Simulation summary

| Formula | Space group | System | Theory | Volume [Å³/atom] |
|---|---|---|---|---|
| Mo3Mn | Cmmm | - | PBEsol | 14.3 |
| Zn3HgS3Te | R3m, rhombohedral | uniaxially strained by +1.6% along [1-100] | r2SCAN | 23.1 |
| AlGaPSb | Pmm2, orthorhombic | +2% (010) biaxial strain | MS0 | 25.3 |
| As2SSe2 | R-3m, rhombohedral | - | rev-vdW-DF2 | 22.3 |